Formula	Space group	expt.	Functional	Remark	E_form [eV per atom]
ordered Ga0.25Al0.25In0.5Sb0.25As0.75	Pmm2, No. 25	-	WC	-	-0.23
Zr3Nb5Pd2	Amm2, No. 38	-	WC	doubtful: it includes the strain energy of another functional's geometry	-0.12
CaZn2GaAl	Imm2, No. 44	-	MS2	doubtful: it includes the strain energy of another functional's geometry	-0.31
Ti2AgB2	Cmmm	-	rev-vdW-DF2	doubtful: it includes the strain energy of another functional's geometry	-0.60
Cd3N2	P63/mmc	Cd3N2 (Ia-3): formation enthalpy = 39.8 kcal/mol (298 K)	MACE-MPA-0 (machine-learned potential)	-	0.51
LaHfPd2	P4/mmm, No. 123	-	MACE-MPA-0 (machine-learned potential)	-	-0.70
LaYInZn	F-43m, No. 216	-	mBEEF	-	-0.49
PbO2	I4/m	PbO2 (tetragonal, P42/mnm): formation enthalpy = -277.4 kJ/mol (298 K)	r2SCAN meta-GGA	-	-0.89
FeCu2Zn4	I4/mmm, No. 139	-	DFT-LDA	doubtful: it includes the strain energy of another functional's geometry	0.16
CaZn3O4	P-4m2, No. 115	-	BLYP	-	-2.09
ordered Ga0.25Al0.75As0.25Sb0.75	R3m, No. 160	-	DFT-LDA	doubtful: it includes the strain energy of another functional's geometry	-0.21
V3Co6ZnGa2	Immm, No. 71	-	PET-OMat-S (machine-learned potential)	-	-0.26
Ti3Mo5	Amm2, No. 38	-	PET-OMat-S (machine-learned potential)	-	-0.09
SrMgZrPt2	I-4m2, No. 119	-	r2SCAN+SOC	-	-0.86
Zr4BN3	Pm-3m, No. 221	-	mBEEF	-	-1.59
Zr2CdC	P63/mmc, No. 194	-	r2SCAN meta-GGA	-	-0.66